{"formula": "hexagonal Re", "sg": "P63/mmc", "case": "freestanding 1.78-nm-thick (0001)-oriented thin film, 8 atomic layers, 300 K, current along [1-100]", "xc": "PBEsol + non-self-consistent spin-orbit coupling on rescaled r²SCAN geometries", "remark": "not checked against measurements", "conductance per unit width in the ballistic limit (Fermi energy shifted by -0.2 eV) [G₀/nm]": 27.1, "conductance per unit width in the ballistic limit (Fermi energy shifted by -0.1 eV) [G₀/nm]": 25.9, "conductance per unit width in the ballistic limit (Fermi energy shifted by +0.1 eV) [G₀/nm]": 22.0, "conductance per unit width in the ballistic limit (Fermi energy shifted by +0.2 eV) [G₀/nm]": 21.3}
{"formula": "a-In–Ga–Zn–O with cation ratio In:Ga:Zn = 1:3:2", "case": "O atom (bonded to 1 In and 2 Zn; 3.01 Å from the defect) at an O vacancy (charge 0; the missing O was bonded to 2 In, 1 Ga and 1 Zn; nearest metals In at 1.8 Å, Zn at 1.9 Å, In at 2.3 Å, Zn at 3.2 Å and Ga at 3.2 Å)", "xc": "HSE06 on r²SCAN geometries", "remark": "such values missed their lab check; a learned potential made the glass; includes a lasting rearrangement of the glass", "¹⁷O quadrupolar coupling constant C_Q [MHz]": 6.00}
{"formula": "cubic Ni", "sg": "Fm-3m", "case": "large two-dimensional adatom island on the (100) face, unreconstructed, Wulff shape at 0 K from the step along [010] and the step along [011]", "xc": "RPBE on rescaled PBEsol geometries", "remark": "the same calculation in r2SCAN+rVV10 missed its lab check", "maximum-to-minimum width ratio of the island": 1.38, "fraction of the island perimeter made up of steps along [010] [%]": 4, "fraction of the island perimeter made up of steps along [011] [%]": 96}
{"formula": "a-InZnO (In:Zn = 5:1)", "case": "O atom (bonded to 4 In; 2.95 Å from the defect) at an O vacancy holding two H (charge 0; as two H on metals; the missing O was bonded to 3 In; nearest metals In at 1.8 Å, In at 2.2 Å, In at 2.3 Å, In at 3.1 Å and In at 3.3 Å)", "xc": "HSE06 on r²SCAN geometries", "remark": "such values missed their lab check; a learned potential made the glass; includes a lasting rearrangement of the glass", "¹⁷O quadrupolar coupling constant C_Q [MHz]": 1.95}
{"formula": "RuAl", "sg": "Pm-3m", "case": "adsorbed atomic Cl on the (110) surface, unreconstructed, with the step along [1-11], on the vicinal (5 4 -1) surface with terraces 10.9 Å wide, one Cl per 10.3 Å of step, with Cl in the terrace's middle, bonded to 1 Al of the terrace", "xc": "PBEsol", "remark": "not checked against measurements; on a coarse k-mesh; may be a saddle", "energy above the most favorable binding site at the terrace center [eV]": 0.79}
{"formula": "Ga2O3 in the amorphous state", "case": "reaction Ga-O + H2S → Ga-SH + H-O of one molecule with one Ga-O bond, at one 2.01 Å bond picked as typical, with the attacked Ga bonded to 6 O, and the leaving O to 3 Ga at angles of 107° and 131° to the bond", "xc": "PBE0-D3(BJ) on r²SCAN+rVV10 geometries", "remark": "barely checked against measurements; a learned potential made the glass; other bonds change too; probably about 0.2 eV too low, to judge by coupled cluster on molecules; the search is unsure in glasses with a metal", "transition state energy E_TS (referenced to the free gas and pristine glass) [eV]": 2.75, "activation energy E_a from the lowest-energy pre-reaction state at the bond [eV]": 0.24}
{"formula": "dissociation of adsorbed Si2H6 into adsorbed SiH3SiH2 and adsorbed H on the Si-terminated (011) surface of PtSi (b < a < c setting) precovered with 17.7 Pt per nm²", "case": "1.58 nm² cell", "xc": "rev-vdW-DF2", "remark": "this method missed its lab check on clean surfaces' barriers; no saddle, as the path falls straight to the products; a reactant or product has no intact minimum", "energy of the highest point on the proposed path relative to the gas-phase reactant [eV]": -0.26}
{"formula": "bilayer of WSiGeN4 (N-Ge-N-W-N-Si-N from the bottom) on WSiGeN4 (N-Si-N-W-N-Ge-N from the bottom) in AbBcBbA BcCaCcB stacking", "case": "sites lettered from the bottom, anions in capitals", "xc": "rev-vdW-DF2 with spin-orbit coupling", "remark": "not checked against measurements", "Γ-point valence band edge referenced to the upper vacuum level [eV]": -5.063, "layer 1 character of the valence-band maximum (bottom layer = 1) [%]": 66, "layer 2 character of the valence-band maximum (bottom layer = 1) [%]": 34, "E_CBM at K w.r.t. the vacuum above the top surface [eV]": -3.587, "layer 1 contribution to the CBM (layers counted from the bottom) [%]": 0.00, "layer 2 contribution to the CBM (layers counted from the bottom) [%]": 100}
{"formula": "hydroxylated α-cristobalite SiO2(101) (single silanols, 4.9 OH/nm²)", "case": "band of the torsion of OH bonded to Si (one mode per cell) at the reacting site after the step Mg-O-H* + Hf(NMe2)4 → Mg-O-Hf(NMe2)3* + HNMe2 (earlier: MgCp2 binds at O-H and loses Cp as CpH, then H2O replaces the grafted group's Cp with OH, releasing CpH), 1.6 nm² cell", "xc": "PBEsol", "remark": "such values missed their lab check in r2SCAN+rVV10; the product may have lower forms", "harmonic frequency [1/cm]": 997}
{"formula": "surface dissociation step HfI2* + * → HfI* + I* on Hf/N-terminated HfN(100)", "xc": "r²SCAN+rVV10//rev-vdW-DF2", "remark": "the same calculation in rev-vdW-DF2 missed its lab check; the saddle has no imaginary mode on a rigid slab", "activation energy from the adsorbed reactant [eV]": 0.70}
{"formula": "reaction Ru(acac)2(CO)2* → Ru(acac)(CO)2* + acac* on Ru(10-15) precovered with 5.9 NH per nm²", "case": "1.69 nm² cell, acac: acetylacetonate", "xc": "rev-vdW-DF2", "remark": "this method missed its lab check on clean surfaces' barriers; the layer rearranges into a higher form than its reference, and a lower one may exist; the search may have missed a lower arrangement of the layer; the clean surface was searched harder than the layer; DFT didn't follow the whole path; the clean surface's value is doubtful; it binds differently on the clean surface", "transition-state energy relative to that on the clean surface, both referenced to the gas phase [eV]": 2.80}
{"formula": "amorphous HfO2 with 6.7 OH per nm², then modified (OH replaced by Br: 0.8 per nm²)", "case": "recoil ejection of Br from the surface, kick along the outward normal to the Br atom, which has 1 Br-Hf bond to the surface and is outermost, 1.19 nm² cell at 0 K", "xc": "r2SCAN", "remark": "a learned potential made the glass", "r(Br–Hf) of the bond to the substrate prior to the kick [Å]": 2.69, "Bader charge on the kicked Br atom before the kick [e]": -0.70, "pre-recoil average Bader net charge of the hafnium atoms bonded to it [e]": 2.60}
{"formula": "GeO2 in the amorphous state", "case": "one H2O molecule, at one cell's lowest site, centred 2.5 Å from the nearest atom of the undisturbed glass, closest contact H to O 2.04 Å", "xc": "r²SCAN on r²SCAN+rVV10 geometries", "remark": "not checked against measurements; a learned potential made the glass", "energy of solution from the gas phase (negative if energetically favourable) [eV]": -1.16}
{"formula": "near-interfacial aluminum vacancy in the Al2O3/Al0.25Ga0.75N(0001) system", "case": "0.8 Å into the Al0.25Ga0.75N from interface 1, the Ga face, (0001), of Al0.25Ga0.75N against Al2O3, at a site bonded to 3 N + 1 O", "xc": "HSE06", "remark": "one site in one model", "net magnetic moment (spin only) in charge state -1 [μB]": 2, "minimum cross-vacancy O-N distance, q = -1 [Å]": 3.25, "max. Hirshfeld spin per atom (N, q = -1) [μB]": 0.76}
{"formula": "anatase O2Ti", "case": "Ti-site Mg next to Ti-site Y (MgTi–YTi), charge -1", "xc": "r2SCAN", "Bader partial charge q on one oxygen atom lying 0.9 Å from the defect center [e]": -0.77, "Bader partial charge q on one oxygen atom lying 2.3 Å from the defect center [e]": -0.66, "q_Bader(O) averaged over 2 atoms 2.6 Å from the defect center [e]": -1.19, "Bader partial charge q on one oxygen atom lying 2.7 Å from the defect center [e]": -1.22, "Bader partial charge q on one titanium atom lying 2.9 Å from the defect center [e]": 2.25, "q_Bader(O) averaged over 2 atoms 2.9 Å from the defect center [e]": -1.21}
{"formula": "oxygen ingress at the Si/Ti-terminated (0001) face of Ti5Si3", "case": "the most weakly bound atom of an adsorbed layer of 4.2 O atoms/nm² (2 per cell), with the others left on the surface, from its most stable site up to 2.15 Å deep to that 2.15 to 4.3 Å deep", "xc": "rev-vdW-DF2 + harmonic transition-state theory", "remark": "not checked against measurements", "decimal logarithm of the rate constant k in reciprocal seconds at 200 °C": -9.8, "decimal logarithm of the rate constant k in reciprocal seconds at 300 °C": -5.8, "decimal logarithm of the rate constant k in reciprocal seconds at 400 °C": -3.0}
{"formula": "(10-10) face of beta-Si3N4 bearing 4.5 NH2 and 4.5 NH species per square nanometre", "case": "surface N atom (bonded to 2 H and Si, and to Si of the adsorbate; donating an H bond to N; level with the adsorbate-free surface's top heavy atom; one of 2 alike) beside intact adsorbed SiH2Cl2, coverage 0.76 per nm²", "xc": "r²SCAN+rVV10", "distance from N to its nearest bonded H neighbour [Å]": 1.02, "d_max(N–H) [Å]": 1.04, "N–Si bond length [Å]": 1.80, "N(surface)-Si(adsorbate) bond distance [Å]": 2.02, "length of the hydrogen bond donated to nitrogen, measured between H and the acceptor [Å]": 1.97}
{"formula": "cubic Ag", "sg": "Fm-3m", "case": "vacancy-assisted Be migration, on Ag's site, paired with a vacancy of Ag", "xc": "r2SCAN", "remark": "not checked against measurements", "migration energy for three-dimensional diffusion [eV]": 0.30, "E_saddle,max (solute hops) − E_min (solute–vacancy pair) [eV]": 0.29, "E_b(solute–vacancy), with E_b > 0 for attraction [eV]": 0.03}
{"formula": "bare Mo(110)", "case": "ordered monolayer of the carboxylic acid C12H22O2 (R-COOH → RCOO* + ½ H2, R = undec-10-enyl), 3.58 molecules per nm², 1 per cell", "xc": "r²SCAN+rVV10 on rev-vdW-DF2 geometries", "remark": "not checked against measurements; a carboxylate has bent over, and binds through its carbon too", "energy of reaction per attached molecule starting from the unfunctionalised substrate and the gas (negative if downhill) [eV]": -3.33}
{"formula": "trigonal Al3Ni2", "sg": "P-3m1", "case": "interstitial N diffusion, in the fastest direction, within the (001) plane, under 1 bar of N2, as if the solution stayed dilute and no compound formed", "xc": "PBEsol + harmonic transition-state theory on rescaled r²SCAN geometries and vibrations", "remark": "not checked against measurements; the lowest interstitial has a host atom off its site, which may take a high barrier to reach; in the undisturbed crystal it would dissolve less, bind to vacancies more strongly and perhaps move faster; the barrier within one plane is at rougher settings; one hop wasn't confirmed by a DFT saddle, so a barrier may be higher; reaching this path from the most stable site may cost more", "common logarithm of the permeability coefficient in atoms per metre per second at 100 °C": 1.3, "common logarithm of the permeability coefficient in atoms per metre per second at 400 °C": 8.4, "common logarithm of the permeability coefficient in atoms per metre per second at 800 °C": 11.8}
{"formula": "the gas-phase ligand exchange Al(C2H5)2(CH3) + Al(CH3)3 → Al(C2H5)(CH3)2 + Al(C2H5)(CH3)2", "xc": "collision theory for hard spheres 5 Å across", "remark": "not checked against measurements; no saddle was found, and the real rate may be far lower", "upper bound on log10(k_∞/cm³ molecule⁻¹ s⁻¹) at 100 °C": -9.6, "upper bound on log10(k_∞/cm³ molecule⁻¹ s⁻¹) at 200 °C": -9.5, "upper bound on log10(k_∞/cm³ molecule⁻¹ s⁻¹) at 300 °C": -9.5, "upper bound on log10(k_∞/cm³ molecule⁻¹ s⁻¹) at 400 °C": -9.5}
{"formula": "bare CoSi2(111), ending in a Si-Co-Si trilayer", "case": "ordered monolayer of the carboxylic acid C13H26O2 (R-COOH → RCOO* + ½ H2, R = dodecyl), 4.1 molecules per nm², 2 per cell", "xc": "rev-vdW-DF2", "remark": "this kind of calculation missed its lab check; such changes were mostly too negative", "work function difference (coated minus uncoated) [eV]": -2.59}
{"formula": "wurtzite AlN", "sg": "P63mc", "case": "N-site O next to Al-site Ti (ON–TiAl), charge 0, spin 1, about Cs symmetry, nucleus: Al with 3 N at 1.85 to 1.88 Å and 1 O at 1.86 Å, 3.18 Å from the atom with the most spin, mean of 2 alike", "xc": "r²SCAN on HSE06 geometries", "remark": "the isotropic part lacks core polarization", "isotropic component of the aluminum-27 hyperfine interaction [MHz]": 3.74, "²⁷Al anisotropic hyperfine constant b (A∥ = a + 2b) [MHz]": 0.44}
{"formula": "wurtzite Al0.67Sc0.33N(0001) capacitor with short-circuited Mo(110) electrodes", "case": "8 cation planes thick, ordered alloy with zigzag chains of the rarer cation, bcc Mo strained to fit the film, abrupt single-domain model, with Nb in place of the metal of the electrode's first plane at its top interface, polarized toward the top interface", "xc": "LDA on r²SCAN+rVV10 geometries", "remark": "the same calculation in HSE06 missed its lab check", "electron Schottky barrier height with polarization pointing away from the interface [eV]": 0.78, "φ_Bn at the interface where P points from the film into the electrode [eV]": 1.04, "Schottky barrier for holes Φ_Bp (P away from the contact) [eV]": 2.02, "p-type Schottky barrier with polarisation pointing towards the interface [eV]": 1.76}